DFT results

- hexagonal ferric borate (P6_3/mmc, No. 194): r2SCAN+U mean spins with what they induce (Fe) 5 μB
- monoclinic Cs2AuF6 (C2/m, No. 12): r²SCAN mean spins with what they induce (Au) 1 μB
- trigonal BaMnRuO6 (P312, No. 149): r²SCAN mean spins with what they induce (Mn) 2.75 μB, mean spins with what they induce (Ru) 1.75 μB
- Sr2ScMoO6 (P21/c): r2SCAN+U mean spins with what they induce (Mo) 1 μB
- antifluorite potassium hexabromoiridate: r²SCAN mean spins with what they induce (Ir) 1 μB
- tetragonal Ba3Gd2O7 (I4/mmm, No. 139): r²SCAN mean spins with what they induce (Gd) 5.99 μB
- orthorhombic CaCo2SbN (Cmcm, No. 63): r²SCAN (remark: With all its spins parallel, the crystal lies 41 meV per spin above this order in r2SCAN, which is far less than in the model. So its spins don't follow the model, and none of these values can be relied on) mean spins with what they induce (Co) 1.07 μB
- chromium germanium carbide MAX phase (P6_3/mmc, No. 194): r²SCAN (remark: With all its spins parallel, the crystal lies 52 meV per spin above this order in r2SCAN, which is far more than in the model. So its spins don't follow the model, and none of these values can be relied on) mean spins with what they induce (Cr) 2.11 μB
- BaGdCuSeS2 (Cmcm): r2SCAN+rVV10 mean spins with what they induce (Gd) 7 μB
- orthorhombic manganese metastannate (Pnma, No. 62): r2SCAN+U mean spins with what they induce (Mn) 5 μB
- BaPdIO6 (C2): r²SCAN mean spins with what they induce (Pd) 1 μB
- triclinic C18H20CuN4O6 (P-1, No. 2): r2SCAN+rVV10 mean spins with what they induce (Cu) 1 μB
- monoclinic BaNb(PO4)2 (C2/m, No. 12): r²SCAN mean spins with what they induce (Nb) 1 μB
- monoclinic Bi2FeTiO6 (C2/c, No. 15): r2SCAN+U mean spins with what they induce (Fe) 4 μB
- triclinic Li5VO4 (P-1, No. 2): r²SCAN mean spins with what they induce (V) 1.94 μB
- triclinic Na4NiPoO6 (P-1, No. 2): r2SCAN+U mean spins with what they induce (Ni) 2 μB
- cubic NiPS (P2_13, No. 198): r²SCAN mean spins with what they induce (Ni) 0.55 μB
- triclinic Cs4FeO3 (P-1, No. 2): r2SCAN+U+rVV10 mean spins with what they induce (Fe) 4 μB
- orthorhombic MgInMoO4 (Imma, No. 74): r²SCAN mean spins with what they induce (Mo) 2.76 μB
- SrGeIrO6 (P-31c): r²SCAN mean spins with what they induce (Ir) 2.79 μB
- rhombohedral CrSiS3 (R-3, No. 148): r²SCAN mean spins with what they induce (Cr) 2.9 μB
- monoclinic MnNiSb4 (P2/m, No. 10): r²SCAN mean spins with what they induce (Mn) 3.05 μB
- VRhPdAu (P4mm): r²SCAN mean spins with what they induce (V) 1.2 μB
- hexagonal calcium manganate (P6_322, No. 182): r²SCAN mean spins with what they induce (Mn) 2.84 μB